Simulation summary

## ZB GaAs, Ga-on-As antisite defect neighboring an As-on-Ga antisite defect, charge -1, spin 1/2, about C3v symmetry, nucleus: Ga with 4 As at 2.45 to 2.46 Å, 6.11 Å from the atom with the most spin, mean of 6 alike
r²SCAN on HSE06 geometries results
remark: this charge is never the stable one; the isotropic part lacks core polarization; in a test radical the isotropic part was over 25% off the all-electron value
gallium-69 contact hyperfine constant: 73.4 MHz
axial hyperfine coupling constant b of ⁶⁹Ga (with A∥ = a + 2b): 1.81 MHz

## zinc-blende SiGe [F-43m], interstitial F next to interstitial O, an ordered alloy, charge +1, Cs symmetry, local vibrational mode: the 3rd highest of 5, mainly a stretch of Ge-O
RPBE at r²SCAN's lattice results
ω_harm (64-site cell, 1 k-point): 544 cm^-1

## zinc-blende GaP [F-43m], Ga on P's site, in its lowest form at each charge
HSE06 results
remark: not checked against measurements
(2-/1-) level relative to the valence band maximum: 1.21 eV
pressure coefficient of the (-1/-2) transition level relative to the valence band maximum: 5 meV/GPa
pressure coefficient of the (-1/-2) transition level relative to the conduction band, as depth below the CBM: -25 meV/GPa

## 4H-SiC, substitutional Cl on the C site neighboring substitutional Al on the Si site, 4H polytype, +1 charge state, spin-1/2, both on h sites (C and Si), roughly Cs symmetry
HSE06 results
total spin-up minus spin-down population of the Al atoms: 0.00 electrons
total spin-up minus spin-down population of the C atoms: 0.27 electrons
total spin-up minus spin-down population of the Cl atoms: 0.02 electrons
total spin-up minus spin-down population of the Si atoms: 0.71 electrons

## amorphous InZnO_x (In/Zn = 2/1), Zn atom (bonded to 4 O; 2.58 Å from the defect) at an O vacancy (charge +2; the missing O was bonded to 2 In and 1 Zn; nearest metals In at 2.4 Å, Zn at 2.6 Å, In at 2.8 Å, In at 3.0 Å and In at 3.1 Å)
LAK on r²SCAN geometries results
remark: such values missed their lab check; a learned potential made the glass
QCC C_Q for Zn-67: 58.2 MHz

## monoclinic ZrO2, substitutional Ir on the Zr site, charge +1, spin 1, about C1 symmetry, nucleus: Zr with 7 O at 2.04 to 2.39 Å, 3.37 Å from the atom with the most spin
HSE06 results
remark: the ground state is unsure
atomic spin population (Voronoi partitioning): 0.003 electrons
PAW-sphere s spin population of the atom: 0.002 electrons
p-orbital spin population in the atom's PAW sphere: 0.001 electrons
d-projected spin magnetization within the atom's PAW sphere: 0.001 electrons

## amorphous Al2O3 on amorphous InGaZn4O7, O vacancy (charge +2; 1.0 Å into the amorphous InGaZn4O7 from the interface; nearest its centre are Zn at 2.1 Å, O at 2.6 Å and O at 2.8 Å) in a stack
PBEsol on HSE06 geometries results
remark: atoms' shifts narrowly missed their lab check; one small model of the interface; includes a wider rearrangement of the stack
defect-induced initial-state Al 2p core-level shift for one atom 3.1 Å from the defect center: 0.37 eV
defect-induced initial-state O 1s binding-energy shift for one atom 3.1 Å from the defect center (lower-valued of 2 site types at that distance): 0.26 eV
defect-induced O 1s XPS binding energy shift in the initial-state approximation for the one atom of the higher-valued of 2 types located 3.1 Å from the center of the defect: 0.39 eV
mean initial-state O 1s core-electron binding energy shift (ΔCEBE) induced by the defect on 2 atoms lying 3.2 Å from its centre: 0.18 eV
defect-induced initial-state Ga 2p core-level shift for one atom 3.2 Å from the defect center: 0.11 eV
defect-induced initial-state O 1s core-level shift for one atom 3.3 Å from the defect center: 0.10 eV

## polar orthorhombic (Pca21) Hf0.5Zr0.5O2 with Sn on 6.25% of the cation sites, (001) film at -2% biaxial strain, one quasi-random Hf15Zr15Sn2O64 cell, uniform polarization reversal with the polar and spacer layers swapping roles
r²SCAN+rVV10 results
remark: this method missed its lab check; real films switch at far lower fields
theoretical intrinsic coercivity from the steepest slope of the polarization-reversal path, forward: 15.8 MV/cm
intrinsic coercive field from max. dE/dP along the path, backward switching: 15.7 MV/cm

## Al3Zr [Pm-3m], interstitial N next to a vacancy of Zr
RPBE + defect scattering theory results
remark: not checked against measurements
residual resistivity per atomic percent in the dilute limit: 19.9 μΩ cm per at.%

## reaction Ru(tmm)(CO)3* → Ru(CH2C(CH)CH2)(CO)3* + H* on Al-terminated RuAl(100) precovered with 22.3 Ru per nm², 1.61 nm² cell, tmm: trimethylenemethane
RPBE//rev-vdW-DF2 results
remark: the program warned about an electronic state; the search may have missed a lower arrangement of the layer
transition-state level on the energy profile, with the gas-phase reactant as zero: -2.41 eV

## hydroxylated α-Al2O3(0001), with 5.1 terminal OH and 5.1 bridging OH per nm², C atom (in C4H13N2Si; bonded to 3 H and N; one of 4 alike) of the adsorbed product of the step O-H* + SiH(NMe2)3 → O-SiH(NMe2)2* + HNMe2, coverage 0.73 per nm²
HSE06 ΔSCF on r²SCAN+rVV10 geometries results
remark: its lab check passed, but had no case like this; the product may have lower forms
EB(C 1s) (adsorbate-free surface E_vac = 0, calibrated to one experimental line): 290.74 eV

## C-type Y2O3, substitutional Fe on the Y site, charge -2, spin 3/2, on the Y site with 6 O at a mean 2.28 Å, about C1 symmetry, nucleus: Y with 6 O at 2.23 to 2.35 Å, 3.27 Å from the atom with the most spin
r²SCAN on HSE06 geometries results
remark: hardly checked against measurements for such a metal; the isotropic part lacks core polarization
⁸⁹Y Fermi contact coupling a_iso: 4.32 MHz
axial component b of the ⁸⁹Y hyperfine tensor (where A∥ = a + 2b): 0.25 MHz

## amorphous In-Ga oxide (In:Ga = 1:1), Ga atom (bonded to 5 O at 1.82 to 2.09 Å), defect-free, quenched sample 8
LAK on r²SCAN geometries results
remark: such values missed their lab check; a learned potential made the glass
C_Q(⁷¹Ga): -14.3 MHz

## Ge(OH)F2-GeH3 + CH3COOOH reaction (aqueous Ge-Ge oxidation, cluster model of Ge), multistep oxidation in 1 M etchant with 3 extra explicit solvent waters
LC-ωPBE-D3(BJ)/SMD//B3LYP-D4 results
remark: this method missed its lab check; the change with temperature is unreliable; B3LYP-D4 and ωB97M-V disagree, so the saddle may be misplaced; ωB97M-V's barriers for Ge and SiGe are far above those from measured etch rates
common logarithm of the transition-state theory (TST) rate per bond per second in 1 molar etchant at 80 °C: -7.5

## amorphous InZnO_x (In/Zn = 5/1), O atom (of a hydroxyl; neighbours In at 2.14 Å (which has 4 O), In at 2.20 Å (5 O), In at 2.58 Å (6 O); H at 1.002 Å; 1.0 Å from the defect) at an O vacancy holding two H (charge +2; as one H on metal and a hydroxyl; the missing O was bonded to 3 In; nearest metals In at 1.9 Å, In at 2.2 Å, In at 2.7 Å, In at 3.1 Å and In at 3.3 Å)
LAK on r²SCAN geometries results
remark: such values missed their lab check; a learned potential made the glass
¹⁷O C_Q: -4.05 MHz
EFG tensor asymmetry: 0.49

## α-cristobalite SiO2(101) with single silanols (one OH per surface Si) at 4.9 per nm², reaction O-Mn(iPr-amd)* + N2H4 → O-Mn(NHNH2)* + HiPr-amd (co-reactant's ligand exchange; following O-H* + Mn(iPr-amd)2 → O-Mn(iPr-amd)* + HiPr-amd; the grafted Mn is bonded to one O and one OH of the surface; iPr-amd = N,N'-diisopropylacetamidinato), 1.63 nm² supercell
r²SCAN+rVV10 results
Mn–N distance for the bond formed in the reaction, in the product: 1.95 Å

## ZrO2 (polar orthorhombic Pca2₁) doped with Sr on 6.25% of the cation sublattice and charge-balanced by vacancies on 3.12% of O sites, εxx = εyy = -2% referred to the polar phase's (111) plane, this phase's own lowest-energy orientation, one SQS realization, Zr30Sr2O62
r²SCAN+rVV10 results
average Bader charge of Sr: 1.60 e
average Bader charge of Zr: 2.68 e
average Bader charge of O: -1.35 e

## bixbyite In2O3 [Ia-3], Ga on In's site next to N on O's site, charge +2, spin 1/2, on the In site with 6 O at a mean 2.19 Å, about C1 symmetry, nucleus: In with 5 O at 2.10 to 2.17 Å, 3.04 Å from the atom with the most spin
DD-PBE0 on HSE06 geometries results
CQ(¹¹⁵In): 327 MHz
atomic spin population (Voronoi partitioning): 0.010 electrons

## MoN [Pnma], Sn migration by the vacancy mechanism, on Mo's site, paired with a vacancy of Mo, axes b < c < a
PBEsol on r²SCAN geometries results
remark: not checked against measurements; the perfect host can distort, which makes this less sure; a structure wasn't relaxed in its final electronic state
binding energy of the solute–vacancy pair (positive values mean binding): 1.05 eV

## unsupported 6-cation-layer Hf0.5Zr0.5O2 (101) slab cleaved from the tetragonal P42/nmc phase, indexed on a 3.6 × 3.6 × 5.2 Å cell, Hf and Zr in alternate planes, with 2 H2O taken up on each face, doped with 2 La for Hf and 1 O vacancy per 45 Å² cell, dopants in the second cation layer at the face with the higher vacuum level before doping
LDA on r²SCAN+rVV10 geometries results
remark: the same calculation in r2SCAN+rVV10 missed its lab check; the doped film is only metastable with the dopants in the middle
dopant segregation energy (mid-film reference, negative when segregation is favored): -0.288 eV per La

## hydroxylated β-Ga2O3(010), with 5.8 terminal OH and 5.8 bridging OH per nm², reaction O-H* + In(acac)3 → O-In(acac)2* + Hacac (first ligand exchange), 1.37 nm² cell
r²SCAN+rVV10 results
remark: a bond of the adsorbed molecule has already changed
ΔE_ZPE of adsorption, prior to reaction: 0.02 eV

## amorphous GaZnO_x (Ga/Zn = 5/1), Ga atom (bonded to 5 O; 3.68 Å from the defect) at interstitial H (charge -1; as a hydroxyl; nearest metals Zn at 2.5 Å, Ga at 2.5 Å, Ga at 2.5 Å, Ga at 2.6 Å and Ga at 2.8 Å)
r2SCAN results
remark: such values missed their lab check; a learned potential made the glass; metals trap two of the electrons; includes a lasting rearrangement of the glass
C_Q(⁷¹Ga): -16.2 MHz
EFG tensor asymmetry: 0.46

## CH3NCH2 adsorbed on Pt(111)
rev-vdW-DF2 results
remark: this method missed its lab check on binding energies
Gibbs free energy change on adsorption (harmonic) at 200 °C and 10 Pa: -0.21 eV
Gibbs free energy change on adsorption (harmonic) at 300 °C and 10 Pa: 0.07 eV
Gibbs free energy change on adsorption (harmonic) at 400 °C and 10 Pa: 0.35 eV

## amorphous GaZnO_x (Ga/Zn = 1/1), 11 O atoms (those within 4 Å of the defect) at an O vacancy (charge +2; the missing O was bonded to 2 Ga and 2 Zn; nearest metals Ga at 2.2 Å, Zn at 2.4 Å, Zn at 2.5 Å, Ga at 2.6 Å and Ga at 3.2 Å)
r2SCAN results
remark: not checked against measurements; a learned potential made the glass; without the cell's charged background, about 0.2 eV higher per unit of positive charge
mean O 1s binding energy shift in the initial-state approximation, relative to the same atoms without the defect: 0.34 eV